crystal; space group; case; theory; remark; result
Sc2GeSe4; R3m; neutral Ge-on-Se antisite (site 2 of 4), 28-atom cell, from the pure elements; rev-vdW-DF2; doubtful: it includes the strain energy of another functional's geometry; formation energy 3.74 eV
Sc2NiCu6; C2/m, #12; -; r2SCAN; -; N(E) within ~0.2 eV of E_F 0.385 states/eV per atom
orthorhombic magnesium silicon nitride; Pna2_1, #33; antimony-for-magnesium substitution, sublattice concentration 1/8; LDA; -; "total magnetization of the cell 1 μ_B; maximum atom-resolved spin moment 0.723 μ_B"
HfZrAl4; F-43m, #216; niobium-for-zirconium substitution, sublattice concentration 1/4; r2SCAN; -; "a-axis length 7.433 Å; mean dopant–neighbour distance over the 16 closest atoms 3.101 Å; relative change in volume per atom -1.379 %"
CuAl2O4 (copper(II) aluminate); Fd-3m, #227; -; r2SCAN; -; "N(E) within ~0.4 eV of E_F 0.425 states/eV per atom; spin polarization near the Fermi level -97.04 %; maximum atom-resolved spin moment 0.672 μ_B"
Sr6HfO8; Fm-3m, #225; -; DD-r2SCANH; -; "calculated widest DOS gap near the Fermi level E_F 6.626 eV; calculated E_LUMO − E_HOMO 6.626 eV"
MgAu5Al; P4/mmm; Ag substituting for Au (12-fold site), 1 in 20; r2SCAN; -; substitution energy 0.20 eV
Mg2Rh5CoB2; P4/mbm; Li substituting for Mg, 1 in 8; HSE06; -; "N(E) within ~0.4 eV of E_F 0.235 states/eV per atom; spin polarization near the Fermi level 5.39 %; total magnetization of the cell 11.02 μ_B; maximum atom-resolved spin moment 2.480 μ_B"
(0 0 1) LaYBi surface; I4/mmm, #139; 8.9 Å thick layer; HSE06; -; calculated band gap 0.00 eV
CsNaSe; P4/nmm; neutral H interstitial, 24-atom cell; PBEsol; -; "total magnetization of the cell 1 μ_B; maximum atom-resolved spin moment 0.258 μ_B"
zinc gallium oxide spinel; -; scandium-for-zinc substitution, sublattice concentration 1/8; r2SCAN; -; "a-axis length 8.375 Å; mean dopant–neighbour distance over the 4 closest atoms 1.986 Å; relative change in volume per atom 1.692 %"
Ba2ScRuO6; Fm-3m, #225; rubidium-for-barium substitution, sublattice concentration 1/6; PBEsol; not the ground state; substitution energy 3.74 eV
YIrGe; Pnma; (010) surface, 8.5 Å film; HSE06; -; N(E) within ~0.2 eV of E_F 0.386 states/eV per atom
(1 0 0) SrMg2InSn surface; I4mm, #107; 9.3 Å thick layer; r2SCAN; -; "⟨d_NN⟩ 2.991 Å; extent of the slab's atomic coordinates along the surface normal 7.091 Å; min. internuclear distance 2.775 Å"
(1 0 1) Ti3PdNi2 surface; P4/mmm, #123; 10.8 Å thick layer; HSEsol; -; work function Φ 4.14 eV
Ir2PtNiAl4; P4mm, #99; neutral aluminum vacancy (next to 6 Al, 4 Ir and 4 Pt), vs. pure elements, 32 atoms/cell; r2SCAN; -; formation energy 2.02 eV